BH3 adsorption complex on an isolated two-dimensional MoS2 single layer, coverage 0.72 per nm², intact
functional: r2SCAN+rVV10
Q_Bader(adsorbate), net: 0.01 e
vacuum-level change caused by the adsorbate: 0.36 eV

pristine (100) surface of TiN, reaction Ru(tmm)(CO)3 → Ru(tmm)(CO)2* + CO* (Ru(tmm)(CO)3 = tricarbonyl(trimethylenemethane)ruthenium) at a full inhibitor layer of butanal (bound by butanal → C4H7O* + ½ H2; 5.6 per nm²), less one molecule per cell,, 1.78 nm² cell, gas at 10 Pa
functional: transition-state theory on rev-vdW-DF2//r2SCAN+rVV10
remark: not checked against measurements; with estimated vibrations
log10(k/s⁻¹) from the adsorbed state at 250 °C: -13.1

clean Ru(0001) surface, (diethylamino)trimethylsilane adsorbed, 1.01 nm² cell
functional: RPBE//r2SCAN+rVV10
remark: not checked against measurements
E_ads of the molecule (negative = bound): 1.16 eV

α-cristobalite SiO2(101) with 4.9 NH2 per nm², reaction N-H* + SiH3(NiPr2) → N-SiH3* + HNiPr2 (first ligand exchange), 1.63 nm² cell
functional: r2SCAN+rVV10
remark: the surface is metastable, as it has a lower form
length of the newly formed Si–N bond in the product: 1.72 angstrom

adsorbed CH3CH2CH2CH on Si–Ti-terminated C54-TiSi2(131) (lattice constants ordered a < b < c)
functional: RPBE//rev-vdW-DF2
remark: the same calculation in rev-vdW-DF2 missed its lab check
formation energy ΔE_f with respect to gaseous CH4 and H2: 3.21 eV

B2 AlRu, antimony-for-aluminum substitution
functional: r2SCAN
remark: not checked against measurements
principal value of the isotropic elastic dipole tensor, P (positive = expansive): 8.5 eV

wurtzite (B4) ZnO with a bare (10-10) surface, surface Zn atom (bonded to 3 O, and to N of the adsorbate; level with the adsorbate-free surface's top heavy atom; Zn-O 1.94 to 2.06 Å, Zn-adsorbate N 2.03 Å) beside the adsorbed product of the step Hf(NMe2)4 → Hf(NMe2)3* + NMe2*, coverage 0.75 per nm²
functional: HSE06 ΔSCF on r2SCAN+rVV10 geometries
remark: its lab check passed, but had no case like this; its calibration, in a metal, may not carry over; the product may have lower forms
Zn 2p3/2 binding energy (referenced to the vacuum level of the adsorbate-free surface, calibrated to one measured line): 1026.64 eV

initially unpassivated, dimerized silicon (100) in the buckled p(2×2) structure, after taking up 1.7 HBr per nm² by adsorption, 1.18 nm² cell
functional: r2SCAN+rVV10
remark: this method missed its lab check on level shifts
surface-modification-induced change in vacuum level relative to the electrostatic potential at the slab center: 0.12 eV